Simulation summary

amorphous phase of InGaZnO4 (270 K/ps quench), O atom (neighbours Ga at 1.86 Å (which has 5 O), In at 2.16 Å (6 O), In at 2.22 Å (5 O); 2.62 Å from the defect) at interstitial H (charge -1; as H on metal; nearest metals Zn at 1.6 Å, In at 2.1 Å, Ga at 2.3 Å, Ga at 2.9 Å and Ga at 3.0 Å) | LAK ΔSCF on r²SCAN geometries (remark: not checked against measurements; a learned potential made the glass; usually not the lowest form at this charge; without the cell's charged background, about 0.2 eV higher per unit of positive charge) | EB(O 1s) − ⟨EB(O 1s, defect-free film)⟩ -0.17 eV